Simulation summary

Q: What does PET-OMat-S (machine-learned potential) give for monoclinic Co$_2$CuSn$_4$ [C2/m, monoclinic] (remark: without LO-TO splitting)?
A: The highest-frequency Γ mode without LO–TO splitting is 228 cm-1.

Q: What does r2SCAN meta-GGA give for Ag2SbGaSe4 [Aem2]?
A: The heat of formation is -0.26 eV atom⁻¹.

Q: What does Stillinger-Weber (force field) give for lonsdaleite Si (+1.5% [11$\bar{2}$0]/[0001] shear strain)?
A: The energy difference ΔE with respect to the unstrained lattice is 0.616 meV per atom and the shearing stress is 0.657 GPa.

Task: estimate the r2SCAN+SOC result for cubic Sc$_3$GeN [Pm$\bar{3}$m, cubic].
Answer: cell volume per atom 16.4 Å³ per atom

Task: estimate the DFT-LDA result for tetragonal PdAuAl$_2$ [P4/mmm, tetragonal].
Answer: cell volume per atom 14.6 Å³ per atom

Q: What does PET-OMat-S (machine-learned potential) give for monoclinic Hf$_2$PtGe [P2$_1$/m, monoclinic]?
A: The cell volume per atom is 19.1 Å³ per atom.

Q: What does r2SCAN meta-GGA give for trigonal La$_9$Co$_2$NiBi$_3$ [P$\bar{3}$m1, trigonal]?
A: The cell volume per atom is 30.6 Å³ per atom.

Q: What does PET-OMat-S (machine-learned potential) give for tetragonal Ta$_2$Co$_3$NiSi$_4$ [P$\bar{4}$m2, tetragonal]?
A: The Hill-averaged shear modulus G$_H$ is 86.71 GPa, the VRH Young's modulus is 227.4 GPa, the elastic stiffness coefficient c$_{11}$ is 285.7 GPa, the elastic stiffness coefficient c$_{12}$ is 156.7 GPa, the elastic stiffness coefficient c$_{13}$ is 150.8 GPa and the elastic stiffness coefficient c$_{33}$ is 323.4 GPa.